Simulation summary

With TASK, we obtain for interstitial O near the interface of amorphous HfO2 on amorphous InGa3Zn2O8 (0.1 Å into the amorphous HfO2 from interface 2, bonded to 1 Hf + 2 O at charge +2, bonded to 2 Hf + 1 In at charge -2) (remark: one site in one model; shallow levels aren't counted) a stable charge state at the a-InGa3Zn2O8 VBM of 0.00 e and a stable charge state at the CBM of amorphous InGa3Zn2O8 of -2 e.
With r2SCAN meta-GGA, we obtain for molybdenum on the aluminum site near the interface of a-Al2O3 on a-InGa3Zn2O8 (0.0 Å into the amorphous InGa3Zn2O8 from interface 1, at a site bonded to 5 O) (remark: one site in one model; shallow levels aren't counted) a stable charge state at the a-InGa3Zn2O8 VBM of 3 e and a stable charge state at the CBM of amorphous InGa3Zn2O8 of 2 e.